Compound & Space group & System & Functional & Result & measured \\
\hline
BeSiSb2 & I-42d, no. 122 & (114) surface plane & DFT (r2SCAN) & surface formation energy 0.84 J/m² & - \\
CuHg2InS4 & I-42m, no. 121 & temperature: 300, mass of: Hg, mass: 89.0 & Boltzmann equation in the hybrid HSE06, with Hg's mass set to 89 & average κL at room temperature (HSE06 BTE, one element's mass modified) 3.10 W/m·K; largest principal value of the HSE06 BTE lattice thermal conductivity tensor at room temperature after mass substitution on one element 3.20 W/m·K; lattice thermal conductivity along the least conductive direction at room temperature (BTE, HSE06, atomic mass of one element changed) 2.90 W/m·K; HSE06 BTE anisotropy factor of κ_lat (max/min over directions) at room temperature with the mass of one atomic species changed 1.10; isotopically pure κ_lat at room temperature (orientational average, phonon BTE, HSE06, mass substitution on one element) 3.11 W/m·K; average fractional linewidth Γ/ω at room temperature from the HSE06 phonon BTE with a fictitious mass for one atomic species 3.59 % & - \\
CuMnTiS4 & Imma, no. 74 & - & time-dependent r²SCAN & TDDFT principal electron energy-loss peak position 21.4 eV & - \\
infinite-layer SrCuO2 & - & - & r²SCAN+U & calculated bandgap 0.66 eV & SrCuO2 (phase not stated): optical gap = 1.8 eV (charge-transfer gap) \\